Computed values

Formula	Symmetry	Case	Functional	Remark	Result
α-quartz silica	No. 154	substitutional Os impurity at the Si site (OsSi), charge +2, spin 1, about C2 symmetry, nucleus: O with 2 Si at 1.58 to 1.62 Å, 3.95 Å from the atom with the most spin, mean of 2 alike	HSE06	the ground state is unsure	isotropic ¹⁷O hyperfine constant A$_{iso}$ -0.31 MHz; uniaxial hyperfine constant b of the oxygen-17 nucleus (A∥ = a + 2b) -0.61 MHz; nuclear quadrupole coupling constant of ¹⁷O -5.49 MHz; asymmetry parameter of the electric-field-gradient (EFG) tensor 0.28; Voronoi atomic spin population ρ 0.005 electrons; p-orbital spin population in the atom's PAW sphere 0.005 electrons
α-Al2O3	R-3c	vanadium (V, which isn't a vacancy) on Al's site, charge +1, spin 1/2, about C1 symmetry, nucleus: O with 3 Al at 1.87 to 2.00 Å and 1 V at 2.00 Å, 2.0 Å from the atom with the most spin	HSE06	-	isotropic ¹⁷O hyperfine constant A$_{iso}$ -0.28 MHz; uniaxial hyperfine constant b of the oxygen-17 nucleus (A∥ = a + 2b) -3.21 MHz; nuclear quadrupole coupling constant of ¹⁷O 2.84 MHz; asymmetry parameter of the electric-field-gradient (EFG) tensor 0.26; Voronoi atomic spin population ρ 0.013 electrons; p-orbital spin population in the atom's PAW sphere 0.004 electrons
monoclinic gallium oxide	-	substitutional C impurity at the O site (CO), charge -1, spin 1/2, on the O site with 3 Ga at a mean 1.87 Å, about Cs symmetry, nucleus: O with 3 Ga at 1.84 to 1.96 Å, 2.99 Å from the atom with the most spin	DD-PBE0 on HSE06 geometries	-	isotropic ¹⁷O hyperfine constant A$_{iso}$ -14.1 MHz; uniaxial hyperfine constant b of the oxygen-17 nucleus (A∥ = a + 2b) -4.26 MHz; nuclear quadrupole coupling constant of ¹⁷O 6.70 MHz; Voronoi atomic spin population ρ 0.031 electrons
magnesium oxide	No. 225	vacancy–Na defect pair (VO–NaMg), charge 0, spin 1/2, about C4v symmetry, nucleus: O with 6 Mg at 2.09 to 2.13 Å, 2.09 Å from the atom with the most spin, mean of 4 alike	DD-PBE0 on HSE06 geometries	-	isotropic ¹⁷O hyperfine constant A$_{iso}$ -17.9 MHz; uniaxial hyperfine constant b of the oxygen-17 nucleus (A∥ = a + 2b) -3.32 MHz; Voronoi atomic spin population ρ 0.022 electrons
ordered Hf$_{0.5}$Zr$_{0.5}$O$_{2}$	No. 7	substitutional Sc impurity at the Hf site (ScHf), polar orthorhombic phase, Hf and Zr in alternate (001) planes, charge 0, spin 1/2, about C1 symmetry, nucleus: O with 2 Zr at 2.11 to 2.22 Å, 1 Hf at 2.12 Å and 1 Sc at 2.32 Å, 2.77 Å from the atom with the most spin	r²SCAN on HSE06 geometries	a lower, rearranged state exists; in a test radical the isotropic part was over 25% off the all-electron value	isotropic ¹⁷O hyperfine constant A$_{iso}$ -4.25 MHz; uniaxial hyperfine constant b of the oxygen-17 nucleus (A∥ = a + 2b) -4.31 MHz
monoclinic hafnium oxide	-	Ti–S defect pair (TiHf–SO), charge -2, spin 1, on the O site with 3 Hf at a mean 2.08 Å, about C1 symmetry, nucleus: O with 3 Hf at 2.10 to 2.15 Å and 1 Ti at 2.22 Å, 2.22 Å from the atom with the most spin	PBEsol on HSE06 geometries	-	isotropic ¹⁷O hyperfine constant A$_{iso}$ 1.52 MHz; uniaxial hyperfine constant b of the oxygen-17 nucleus (A∥ = a + 2b) 1.47 MHz; Voronoi atomic spin population ρ 0.049 electrons
hafnium silicate	No. 141	substitutional Bi impurity at the Hf site (BiHf), charge 0, spin 1/2, about D2d symmetry, nucleus: O with 1 Si at 1.62 Å and 2 Hf at 2.09 to 2.29 Å, 4.57 Å from the atom with the most spin, mean of 4 alike	r²SCAN on HSE06 geometries	in a test radical the isotropic part was over 25% off the all-electron value	isotropic ¹⁷O hyperfine constant A$_{iso}$ -6.75 MHz; uniaxial hyperfine constant b of the oxygen-17 nucleus (A∥ = a + 2b) -3.10 MHz
rutile germanium dioxide	-	substitutional Sc impurity at the Ge site (ScGe), charge 0, spin 1/2, about Cs symmetry, nucleus: O with 2 Ge at 1.95 to 1.97 Å and 1 Sc at 2.16 Å, with the most spin	HSE06	-	isotropic ¹⁷O hyperfine constant A$_{iso}$ -51.5 MHz; uniaxial hyperfine constant b of the oxygen-17 nucleus (A∥ = a + 2b) -119 MHz; nuclear quadrupole coupling constant of ¹⁷O -11.5 MHz; asymmetry parameter of the electric-field-gradient (EFG) tensor 0.67; Voronoi atomic spin population ρ 0.780 electrons; site-projected net spin of s character (PAW sphere) 0.012 electrons
m-zirconia	-	Ta–Ga defect pair (TaZr–GaZr), charge +1, spin 1/2, about C1 symmetry, nucleus: O with 1 Ga at 2.15 Å and 2 Zr at 2.27 to 2.30 Å, with the most spin	r²SCAN on HSE06 geometries	a lower, rearranged state exists; in a test radical the isotropic part was over 25% off the all-electron value	isotropic ¹⁷O hyperfine constant A$_{iso}$ -95.5 MHz; uniaxial hyperfine constant b of the oxygen-17 nucleus (A∥ = a + 2b) -118 MHz
cubic yttrium oxide	-	substitutional Si impurity at the Y site (SiY), charge 0, spin 1/2, on the Y site with 6 O at a mean 2.28 Å, about C1 symmetry, nucleus: O with 4 Y at 2.21 to 2.30 Å, 4.17 Å from the atom with the most spin	HSE06	this charge is never the stable one	isotropic ¹⁷O hyperfine constant A$_{iso}$ -13.8 MHz; uniaxial hyperfine constant b of the oxygen-17 nucleus (A∥ = a + 2b) -2.48 MHz; Voronoi atomic spin population ρ 0.058 electrons; site-projected net spin of s character (PAW sphere) 0.002 electrons; p-orbital spin population in the atom's PAW sphere 0.009 electrons